Simulation summary

RhPt (R-3m), (10-11) surface, 4.7 Å film; PBEsol+DMFT; largest paramagnetic-state d-shell local moment at long times 0.261 μB; maximum equal-time d-shell moment 1.337 μB; quasiparticle mass enhancement 1.207
monoclinic Sr3V2AsO7 (#8), pair in the far arrangement; r²SCAN (remark: doubtful: the reference from which the result counts may be unsound); binding energy Eb of the defect pair (negative for attraction) -0.392 eV
monoclinic magnesium vanadium bromide (Mg2VBr6) (#12), freestanding sheet, thickness of 2 layers; r2SCAN+D3(BJ); electron affinity χ 3.0 eV
monoclinic rhodium niobium oxide (RhNbO4) (#13), (001) slab, thickness t = 7.7 Å; r²SCAN; ionisation energy 6.0 eV
Ti2ZnN MAX phase, substitutional lithium impurity at the zinc site, 1/8 substitution; HSE; density of electronic states g(E) within roughly 0.4 eV on either side of the Fermi level 0.381 states/eV per atom
tetragonal nickel osmium aluminum boride (NiOsAl4B4) (#83); HSE12+SOC; density of electronic states g(E) within roughly 0.4 eV on either side of the Fermi level 0.139 states/eV per atom
rhombohedral Pt2AuCu intermetallic (#166); GGA-PBEsol; bulk modulus B0 228 GPa
hexagonal AuCu2 intermetallic (#194), neutral vacancy on the copper sublattice (6-fold site), in the copper-rich limit, using a cell of 36 atoms; BEEF-vdW (remark: doubtful: it includes the strain energy of another functional's geometry); defect formation energy 0.0 eV
rhombohedral RuRh2Co intermetallic (#166), (11-20) slab, thickness t = 4.0 Å; GGA-PBEsol; calculated VBM–CBM gap 0.0 eV
Zr2TiC (P-6m2), B substituting for C, 1 in 8; SevenNet-l3i5 (machine-learned potential); substitutional energy 1.1 eV
tantalum sulfide (Ta2S3), film, in (110) orientation,, ~11 Å thick, outermost Ta replaced by V; r²SCAN; electron affinity χ 3.4 eV
rhombohedral yttrium cadmium bismuth oxide (YCd2BiO6) (#146), neutral hydrogen interstitial defect, 30-atom supercell; DD-r2SCANH; calculated widest DOS gap near the Fermi level EF 1.571 eV; calculated E_LUMO − E_HOMO 1.358 eV; total magnetization of the cell 1 μB; largest single-site spin moment (m_max) 0.208 μB
triclinic Ag2VAsO6 (#2), substitutional lead impurity at the silver site (3-fold site), 1/8 substitution; DD-RSH-CAM; calculated E_LUMO − E_HOMO 2.770 eV; total magnetization of the cell 1 μB; largest single-site spin moment (m_max) 0.792 μB
palladium fluoride (PdF4), film, in (100) orientation,, ~12 Å thick, outermost F replaced by Br; GGA-PBEsol; electron affinity χ 7.4 eV
FeCoPt (I4mm), (100) surface, 5.3 Å film; HSE12s (remark: doubtful: it includes the strain energy of another functional's geometry); surface formation energy 1.5 J/m2
monoclinic SiS2 (#14), substitutional palladium impurity at the silicon site, 1/12 substitution; B1WC (remark: doubtful); calculated widest DOS gap near the Fermi level EF 1.659 eV